{"compound": "monoclinic HfO2", "space_group": "P21/c", "system": "Ru on Hf's site, charge -3, spin 1/2, about C1 symmetry, nucleus: O with 3 Hf at 2.04 to 2.20 Å and 1 Ru at 2.06 Å, 2.06 Å from the atom with the most spin", "method": "r²SCAN on HSE06 geometries", "remark": "this charge is never the stable one", "¹⁷O quadrupolar coupling constant CQ [MHz]": -1.52, "N↑ − N↓ in the atom's Voronoi cell [electrons]": 0.004}
{"compound": "α-quartz SiO2", "space_group": "P3221", "system": "interstitial Fe, charge +1, spin 3/2, about C2 symmetry, nucleus: O with 2 Si at 1.65 Å and 1 Fe at 2.11 Å, 2.11 Å from the atom with the most spin, mean of 2 alike", "method": "r²SCAN on HSE06 geometries", "¹⁷O quadrupolar coupling constant CQ [MHz]": -4.75, "N↑ − N↓ in the atom's Voronoi cell [electrons]": 0.033}